formula; space group; theory; remark; result
ordered Na2CuI2.5Cl0.5; C2/m; AM05; doubtful: it includes the strain energy of another functional's geometry; formation energy per atom -0.98 eV atom⁻¹
Mo2Ta4C3; P3m1; DFT (LDA); -; volume per atom 12.9 Å³/atom
Co2GdGe2; I4/mmm; DFT (PBEsol); -; formation energy per atom -0.68 eV atom⁻¹
BaAlInPo4; P4222; PET-MAD-S 1.6 (machine-learned potential); -; formation energy per atom -0.78 eV atom⁻¹